Calculated properties

Ti3V2Mo3 in Immm by r²SCAN => 3d-projected electron count per Ti site in the occupied bands 2.8, DOS-weighted average of E − E_F over occupied Ti 3d states -1.47 eV, 3d-projected electron count per V site in the occupied bands 3.9, DOS-weighted average of E − E_F over occupied V 3d states -1.47 eV, 4d-projected electron count per Mo site in the occupied bands 5.5, DOS-weighted average of E − E_F over occupied Mo 4d states -1.86 eV
Sc4HfAl5 in P4/mmm by r²SCAN => maximum integrated spin magnetization within an atomic sphere 0.26 μB